A C–Be defect pair (C$_{As}$–Be$_{B}$) in cubic BAs in F$\bar{4}$3m, No. 216 (minimum-energy configuration at every charge state) was studied in DD-r2SCAN (remark: not checked against measurements), where its relaxation volume (charge state -1, electron reservoir at the VBM) equals -10.3 Å³, its relaxation volume of the defect with charge -1, electron chemical potential at the CBM equals -9.3 Å³, its slope of defect formation energy vs. (001) biaxial tensile strain, charge state -1, Fermi level at VBM equals 143 meV/%, its rate of change of the formation energy with uniaxial-stress tensile strain along [110], q = -1, Fermi energy at the valence band edge, lowest value over orientations equals 65 meV/% and its formation energy change per unit tensile strain under [110] uniaxial stress, highest value over orientations, q = -1, E$_F$ at the valence band maximum equals 75 meV/%. Within HSE06, a Li–C defect pair (Li$_{i}$–C$_{As}$) in ZB GaAs (minimum-energy configuration at every charge state) is found to have a relaxation volume in charge state 0 of -20.2 Å³, a slope of the defect formation energy versus biaxial strain in the (001) plane (tensile positive) for charge state 0 of 104 meV/%, a lowest slope of formation energy vs. tensile strain among defect orientations, uniaxial stress along [110], charge 0 of 48 meV/% and a highest slope of formation energy vs. tensile strain among defect orientations, uniaxial stress along [110], charge 0 of 54 meV/%.